| Crystal | Symmetry | Functional | Remark | K_0 [GPa] |
|---|---|---|---|---|
| InB4P4Sb | I-4, No. 82 | DFT (PBEsol) | - | 127 |
| Ag2Cu2InSn | I4mm, No. 107 | DFT (PBEsol) | - | 93 |
| YZrAl4 | F-43m, No. 216 | PET-OMat-S (machine-learned potential) | - | 93 |
| Ga2GeTe | I-42d, No. 122 | PET-OMat-S (machine-learned potential) | - | 41 |
| La2PdCu | P4/mmm, No. 123 | PET-OMat-S (machine-learned potential) | - | 58 |
| ScZrRh2 | Fm-3m, No. 225 | r2SCAN meta-GGA | - | 163 |
| Zr3NbGa2C2 | P3m1 | DFT (PBEsol) | - | 148 |
| CaS2 | I4/mcm | DFT (PBEsol) | - | 62 |
| BaSr2Ca3 | P4/mmm | DFT (PBEsol) | - | 14 |
| KSbS2 | P-3m1, No. 164 | HSE06 hybrid DFT | - | 44 |
| Ca2MgNBi | P4/mmm, No. 123 | DFT (PBEsol) | - | 64 |
| Y2ScAlO6 | C2/m, No. 12 | SevenNet-0 (machine-learned potential) | - | 166 |
| LaRh2B2N | I4/mmm, No. 139 | MACE-MPA-0 (machine-learned potential) | - | 198 |
| BaLaCu2Sb2 | P-3m1, No. 164 | PET-MAD-S 1.6 (machine-learned potential) | - | 57 |
| Rh3P3I4Cl2 | Cm, No. 8 | DFT-LDA | - | 41 |
| TiMnIrNi | Pmmm, No. 47 | DFT (PBEsol) | not the ground state; doubtful: it relaxed to a cell whose proportions differ from the given one's by over 8% | 175 |
| Sc3TiN4 | Cmmm, No. 65 | HSE06 hybrid DFT | - | 240 |
| LaYSe4 | C2/m, No. 12 | DFT (PBEsol) | - | 60 |
| RbKLaYO4 | P2/m, No. 10 | CAM-B3LYP | - | 79 |
| LaFeCoP2 | I-4m2, No. 119 | DFT (PBEsol) | - | 139 |
| ZnGa4P4S | R3m, No. 160 | PET-MAD-S 1.6 (machine-learned potential) | - | 76 |
| CaZrB4 | P6/mmm, No. 191 | DFT (PBEsol) | - | 174 |
| La2PbSnO6 | R-3, No. 148 | DFT-LDA | - | 101 |
| Na2AuCoO4 | Cm, No. 8 | CHGNet 0.3.0+D3(BJ) (machine-learned potential) | doubtful: it relaxed to a cell whose proportions differ from the given one's by over 8% | 44 |